scalar-relativistic r²SCAN run on Tl–Pb pair (neutral atoms, isolated), positive sign corresponds to δ+ on Pb, lowest electronic state obtained finished: dipole moment (0.45 Å apart) = 0.29 D, dipole moment (0.5 Å apart) = 0.67 D, dipole moment (0.6 Å apart) = 0.47 D, dipole moment (0.7 Å apart) = 0.47 D, dipole moment (0.8 Å apart) = -0.23 D, dipole moment (0.9 Å apart) = -0.89 D
scalar-relativistic r²SCAN run on Ag–Ta pair (neutral atoms, isolated), positive sign corresponds to δ+ on Ta, lowest electronic state obtained finished: dipole moment (0.4 Å apart) = 0.01 D, dipole moment (0.45 Å apart) = 0.65 D, dipole moment (0.5 Å apart) = 1.52 D, dipole moment (0.6 Å apart) = -0.07 D, dipole moment (0.7 Å apart) = -0.88 D, dipole moment (0.8 Å apart) = 3.50 D